| Crystal | System | Theory | Remark | Initial-state In 1s binding-energy shift (relative to its element's mean in the defect-free film) [eV] | Initial-state In 1s binding-energy shift (relative to the same atom without the defect) [eV] |
|---|---|---|---|---|---|
| amorphous InGaZnO4 (cooled at 3 K/ps) | In atom (neighbours O at 2.02, 2.07, 2.12, 2.22 and 2.25 Å; nearest metal Ga at 3.07 Å; 2.33 Å from the defect) at an O vacancy (charge +2; the missing O was bonded to 3 In and 1 Zn; nearest metals In at 2.2 Å, In at 2.3 Å, In at 2.6 Å, Zn at 2.7 Å and Ga at 3.1 Å) | r²SCAN | not checked against measurements; a learned potential made the glass; without the cell's charged background, about 0.2 eV higher per unit of positive charge; with the core hole its sign may differ | 0.30 | 0.80 |